DFT results

compound	symmetry	measured	functional	remark	ΔE$_f$ [eV atom⁻¹]
ordered Ge$_{0.5}$Si$_{0.5}$O$_2$	P-3m1, No. 164	-	PBEsol	-	-2.2
N$_5$Sc$_3$Y$_2$	R-3m, No. 166	-	PBEsol	-	-2.0
Ca4Fe6O13	Fmm2	-	PBE+U	-	-2.2
TiPtS4	P2/m	-	SevenNet-l3i5+D3(BJ) (machine-learned potential)	-	-0.9
Ga2NBr	P-6m2	-	LDA	doubtful: it includes the strain energy of another functional's geometry	-0.4
Ga7P3Sb4	R3m	-	PBEsol	-	-0.2
Li2BaMgP2O8	P-3m1	-	LDA	doubtful: it includes the strain energy of another functional's geometry	-2.8
Si$_2$Th	I4/mmm, No. 139	Si2Th (phase not stated): formation enthalpy = -170.8 kJ/mol (298 K)	PET-OMat-S (machine-learned potential)	-	-0.3
Ag$_3$AuPb$_3$Sb	Pmm2, No. 25	-	PET-OMAD-S (machine-learned potential)	-	0.1
NaSbSe$_2$	P2/c, No. 13	-	PET-MAD-S 1.6 (machine-learned potential)	-	-0.8
Cu$_5$La$_2$Ni$_5$	Pmmm, No. 47	-	PBE	-	-0.2
InCuO	P4222	-	WC	doubtful: it includes the strain energy of another functional's geometry	-0.4
O$_6$SnSr$_2$Ti	Pmm2, No. 25	-	PBEsol	doubtful: it includes the strain energy of another functional's geometry	-2.7
hexagonal La$_2$O$_3$	P-3m1, No. 164	formation enthalpy = -428.7 kcal/mol (hexagonal, 298.15 K)	r2SCAN	-	-3.8
CaCu$_5$	P6/mmm, No. 191	-	WC	doubtful: it includes the strain energy of another functional's geometry	-0.1
GaGeS$_5$SbSn	P3m1, No. 156	-	rVV10	-	-0.5
CN$_4$Si$_2$	Aea2, No. 41	-	PBE	doubtful: it includes the strain energy of another functional's geometry	-0.6
Al4As3Sb	Amm2	-	PET-MAD-S 1.6+D3(BJ) (machine-learned potential)	-	-0.5
NiAs-type MoN	-	MoN (phase not stated): formation enthalpy = -70 kJ/mol	PBEsol	-	-0.6
C$_2$CdHgS$_6$	R-3, No. 148	-	PBE	-	0.1
TiWO5	I4mm	-	PBE	-	-2.4
YLuO3	P3m1	-	SevenNet-0 (machine-learned potential)	-	-3.6
CaCO3	Pnma	formation enthalpy = -1207 kJ/mol, or -2.502 eV/atom (BaCO3 type, 298 K)	LDA	doubtful: it includes the strain energy of another functional's geometry	-2.5
AgCuTi$_2$	P4mm, No. 99	-	MACE-MPA-0 (machine-learned potential)	-	-0.1
F$_6$K$_2$V	Cmcm, No. 63	-	PBE+U	-	-3.2
CsCNTe	Pnma	-	MACE-MPA-0 (machine-learned potential)	doubtful: it relaxed to a cell whose proportions differ from the given one's by over 8%	-0.3
Au$_5$Rb	P6/mmm, No. 191	-	r2SCAN+D3(BJ)	-	-0.2
Hf2ZrGeO8	Amm2	-	SevenNet-l3i5 (machine-learned potential)	-	-2.9
Co$_4$O$_7$Zn	C2/c, No. 15	-	PBE+U	-	-1.3
La$_2$LiNiSb$_4$	P-4m2, No. 115	-	PBEsol	-	-0.9
C$_2$In$_4$SeTe	R3m, No. 160	-	r2SCAN+D3(BJ)	-	0.3
SnSi3O8	Immm	-	r2SCAN	-	-2.5